amorphous HfO2 with 6.7 OH/nm², reaction O-[C5H10F3Si]* + Hf(NMe2)4 → O-Hf(NMe2)3* + [C5H10F3Si]NMe2 (Hf(NMe2)4 = tetrakis(dimethylamido)hafnium) at a full inhibitor layer of (dimethylamino)dimethyl(3,3,3-trifluoropropyl)silane (bound by SiMe2(C2H4CF3)(NMe2) + H* → SiC5H10F3* + C2H7N; 1.7 per nm²), less one molecule per cell,, supercell area of 1.19 nm²
functional: optB88-vdW//r2SCAN+rVV10
remark: not checked against measurements; one patch of a glass that a learned potential made
reaction energy from the separated reactants to the adsorbed products: -1.53 eV